DFT results

We ran BLYP on InCu₃O₂ (indium copper oxide) (R3̄m, No. 166) and found that its density of states within about 0.2 eV of the Fermi energy is 0.070 states/eV per atom. When a film with its surfaces parallel to the (112̄0) planes of intermetallic YGa₂ (~13 Å thick, outermost Ga replaced by Si) is calculated with WC, the calculated band gap is 0.00 eV. We ran DFT-PBE on a neutral vacancy on the In sublattice (V(In)) in ordered In₀.₂₅Al₀.₇₅N (P3m1, No. 156) (supercell size: 32 atoms) (remark: doubtful: the moment doesn't fit the electron count, so bands are partly filled on this k-mesh) and found that its net spin magnetic moment per cell is 1.506 μ_B and its largest on-site spin moment is 0.403 μ_B. When a neutral Al vacancy (4-fold site) in theta-Al2O3 (C2/m) (30-atom cell, O-rich) is calculated with MACE-MPA-0+D3(BJ) (machine-learned potential), the ΔEf is 4.63 eV. We ran DFT-PBEsol on a substitutional Zn impurity at the Pt site (Zn(Pt)) (site 1 of 3) in tetragonal Pt₃Al (P4/mbm, No. 127) (4.17% Zn doping) and found that its density of states within about 0.4 eV of the Fermi energy is 0.450 states/eV per atom. We ran DFT-PBE on a neutral vacancy on the In sublattice (V(In)) (site 5 of 6) in In₆PAs₃Sb₂ (P3m1, No. 156) (supercell size: 36 atoms) and found that its mean radial shift ⟨Δr⟩ of the defect's first neighbours (negative if inward) is -0.345 Å and its max. displacement of host atoms is 0.695 Å. When a substitutional P impurity at the S site (P(S)) (next to 2 Sn and 1 Ti) in TiSn₃S₈ (titanium tin sulfide) (R3̄m, No. 166) (on 1 of 16 sublattice sites) is calculated with DFT-HSE06, the calculated max. energy gap near EF is 1.057 eV, the calculated E_gap (HOMO-LUMO) is 1.057 eV, the net spin magnetic moment per cell is 1 μ_B and the largest on-site spin moment is 0.338 μ_B. We ran DFT-PBE on a neutral vacancy on the Nb sublattice (V(Nb)) (3-fold site) in ordered Na₀.₅Li₀.₅NbO₃ (R3, No. 146) (relative to the pure elements, supercell of 40 atoms) and found that its ΔEf is 14.24 eV. We ran DFT-HSE06 on a substitutional As impurity at the Se site (As(Se)) (next to 3 Zn) in a sheet of ZnBi₂Se₄ (zinc bismuth selenide) (25% As doping) (remark: doubtful: the moment doesn't fit the electron count, so bands are partly filled on this k-mesh) and found that its calculated max. energy gap near EF is 0.668 eV, its calculated E_gap (HOMO-LUMO) is 0.000 eV, its net spin magnetic moment per cell is 0.874 μ_B and its largest on-site spin moment is 0.301 μ_B. We ran PBE+D3(BJ) on a neutral Se self-interstitial (Seᵢ) in ordered Mo₀.₅W₀.₅Se₂ (P6̄m2, No. 187) (supercell size: 24 atoms) (remark: doubtful: the cells may differ in a second way, such as a distortion that only some of them made, so their differences needn't come from the stated change) and found that its max. displacement of host atoms is 1.712 Å. When NbWSSe3 (P3m1) is calculated with GFN1-xTB (tight binding), the density of states within about 0.4 eV of the Fermi energy is 0.560 states/eV per atom. We ran BLYP on a neutral Ca self-interstitial (Caᵢ) in CaPbB₄C₄ (I422, No. 97) (relative to the pure elements, supercell of 40 atoms) (remark: doubtful: it includes the strain energy of another functional's geometry) and found that its ΔEf is 2.43 eV.